Compound & Functional & Remark & Result \\
\hline
hexagonal MnTe(10$\bar{1}$0) covered by pyrite-type RuTe$_{2}$(100) & r2SCAN+rVV10 with HSE06 band edges & - & hole barrier from RuTe$_{2}$ into MnTe -0.76 eV; electron barrier from MnTe into RuTe$_{2}$ -1.12 eV \\
C40 NbGe$_{2}$(10$\bar{1}$0) on orthorhombic Sc$_{2}$Te$_{3}$(001) & r2SCAN+rVV10 & this method failed a lab check: work of separation & work of interfacial separation 1.08 J/m2 \\